Formula & Space group & System & experimental value & Method & Remark & Result \\
\hline
YCd2 & Cmcm & - & - & vdW-DF3-opt2 & - & E$_f$ -0.31 eV atom⁻¹ \\
hexagonal Zr$_4$PbCdC$_2$ & P$\bar{6}$m2 & - & - & MS-B86bl & - & calculated bandgap energy 0.00 eV \\
Au4Ag2Li3 & C2/m & - & - & PET-OMat-S (machine-learned potential) & - & lowest ω$_{opt}$(Γ) (< 0 if imaginary) 55.09 cm⁻¹ \\
monoclinic ZnHg$_4$Se$_2$Te$_3$ & Cm & - & - & HSE & - & calculated bandgap energy 0.00 eV \\
rhombohedral Cr$_2$Co$_2$C & R$\bar{3}$m & - & - & MACE-MPA-0 (machine-learned potential) & - & lowest ω$_{opt}$(Γ) (< 0 if imaginary) 87.72 cm⁻¹ \\
monoclinic Cu$_2$CdSiS$_2$Se$_2$ & C2 & - & - & PBEsol+D3 & - & E$_f$ -0.49 eV atom⁻¹ \\
trigonal Hg$_2$MgSSe$_2$ & P$\bar{3}$m1 & on the lattice of Cd2MgSSe2 & - & HSE & - & calculated bandgap energy 0.00 eV \\
monoclinic YIn$_4$ & P2$_1$/m & - & - & v2-sregTM & - & calculated bandgap energy 0.00 eV \\
orthorhombic W$_2$MoCo$_3$ & Pmm2 & - & - & PET-OMAD-S (machine-learned potential) & - & cell volume per atom 12.8 Å³/atom \\
cubic Nb$_6$InGa & Pm$\bar{3}$ & +2.4% uniaxial strain along [111], other dimensions held & - & r²SCAN & - & σ (uniaxial, tension positive) 4.316 GPa \\
cubic PbHfO$_3$ & Pm$\bar{3}$m & - & - & HLE16 & - & conduction-band effective mass 0.38 m_0 \\
trigonal Nb$_3$Si$_5$C$_8$ & P3m1 & at 9 GPa & - & optPBE-vdW & - & density of states within about 0.4 eV of the Fermi energy 0.366 states/eV per atom \\
bcc Nb & - & +3.6% shear strain between [110] and [001] & - & MS1 & - & density of states within about 0.2 eV of the Fermi energy 1.516 states/eV per atom; average v$_F$ 5.620 10⁵ m/s \\
PbH3BrClF & Pnma & at 2 GPa & - & rVV10 & - & lowest ω$_{opt}$(Γ) (< 0 if imaginary) 20.63 cm⁻¹ \\
tetragonal YMnPtP$_2$ & I$\bar{4}$m2 & - & - & GGA-PBEsol & - & mass per unit volume 8.955 g cm⁻³; average nearest-neighbor distance ⟨d$_{NN}$⟩ 2.457 Å; a 3.912 Å; unit-cell parameter c 9.713 Å; avg. NN distance at the Pt site (4 neighbors) 2.334 Å \\
monoclinic Cd$_5$Be$_3$S$_7$Te & Cm & -2% uniaxial strain along [010] & - & MACE-MPA-0 (machine-learned potential) & - & cell volume per atom 21.9 Å³/atom \\
monoclinic SiGe$_5$O$_{12}$ & Cm & at 4.5 GPa & - & PET-MAD-S 1.6 (machine-learned potential) & - & cell volume per atom 12.9 Å³/atom \\
rhombohedral In$_6$O & R$\bar{3}$m & - & - & r2SCAN+SOC & - & density of states within about 0.4 eV of the Fermi energy 0.292 states/eV per atom \\
Mn4GaAl & Cmmm & - & - & SevenNet-l3i5 (machine-learned potential) & doubtful: it relaxed to a cell whose proportions differ from the given one's by over 8% & E$_f$ -0.17 eV atom⁻¹ \\
NiCo2Sn2 & Pmma & on the lattice of NiCo2Ge2 & - & DFT-LDA & - & calculated bandgap energy 0.00 eV \\
monoclinic AlGaTe$_2$ & Cm & +3% biaxial strain in the (001) plane & - & SevenNet-l3i5+D3(BJ) (machine-learned potential) & - & cell volume per atom 31.6 Å³/atom \\
scheelite-type YVO$_4$ & - & -1.2% biaxial strain in the (100) plane & unstrained YVO4 (I41/amd): band gap 3.7 eV (host lattice of activated phosphor) & HSE & - & calculated direct gap E$_g$,dir 4.449 eV; strain energy per atom 2.643 meV/atom; average in-plane stress (σ$_{xx}$ + σ$_{yy}$)/2 (tensile > 0) -2.816 GPa \\
Ba3SeO6 & R-3 & - & - & WC & - & E$_f$ -2.20 eV atom⁻¹ \\
orthorhombic Co$_2$S & Cmcm & +4.5% shear strain between [001] and [100] & - & v2-sregTM & - & density of states within about 0.2 eV of the Fermi energy 0.936 states/eV per atom \\